Simulation summary

film of orthorhombic germanium selenide (100) on 6H silicon carbide (101̄0) by r2SCAN+rVV10 => closest atomic contact across the interface 1.98 Å, interface dipole potential -0.521 eV